Simulation summary

Within PET-OMat-S (machine-learned potential), ordered Sr0.5Ca0.5CuAl3 (Amm2) (remark: without LO-TO splitting) is found to have a top zone-centre optical mode of 317 cm⁻¹.